Q: What does r2SCAN give for PtNi3Si4 [Amm2]?
A: The mean density of states in a window of roughly ±0.4 eV centred on EF is 0.256 states/eV per atom.

Q: What does PBE give for a Mn atom occupying a Co lattice site in rhombohedral CoAl4 [R-3m] (dopant: Mn, 25%)?
A: The mean density of states in a window of roughly ±0.4 eV centred on EF is 0.513 states/eV per atom, the spin polarization around the Fermi energy is -11.86 %, the total magnetization of the cell is 4.377 μ_B and the largest local spin magnetic moment μ_spin is 2.759 μ_B.